DFT results

BaSrHf2O6 (R3)
functional: DD-r²SCANH
calculated lowest direct band-gap energy E_dir: 7.336 eV

TiSi2C3 (P63mc)
functional: ωB97X
calculated lowest direct band-gap energy E_dir: 6.846 eV

Hg2SeTe (P3m1)
functional: HISS+SOC
remark: doubtful: the k-points may have missed a band edge, or a crossing of bands
calculated lowest direct band-gap energy E_dir: 0.344 eV

Hf2Ti2SSe7 (P3m1), (0001) biaxial strain, ε∥ = +2%, ε⊥ = 0
functional: r²SCAN+D3(BJ)
calculated lowest direct band-gap energy E_dir: 0.364 eV

Zn4Sb2IBr (I-4), on the lattice of Zn4As2IBr
functional: M06-SX
calculated lowest direct band-gap energy E_dir: 2.245 eV

strontium gallate (Fd-3m), keeping the SrSc2O4 lattice
functional: HISS
calculated lowest direct band-gap energy E_dir: 4.012 eV

CH2N4 (P1), at p = 4 GPa
functional: r²SCAN+D3(BJ)
calculated lowest direct band-gap energy E_dir: 5.533 eV

InGa3As2P2 (Amm2)
functional: r²SCAN+D4
calculated lowest direct band-gap energy E_dir: 0.935 eV

BiSbSeTe2 (P2/m), ε_[010] = -0.75%, uniaxial
functional: HSE12
calculated lowest direct band-gap energy E_dir: 0.658 eV

Na2ThBr6 (P-31m)
functional: SCAN
calculated lowest direct band-gap energy E_dir: 4.532 eV

GaAl3PAs3 (Cm)
functional: HSE06 hybrid DFT
calculated lowest direct band-gap energy E_dir: 2.379 eV

indium monoxide (I4/mmm), at p = 4 GPa
functional: WC
calculated lowest direct band-gap energy E_dir: 0.823 eV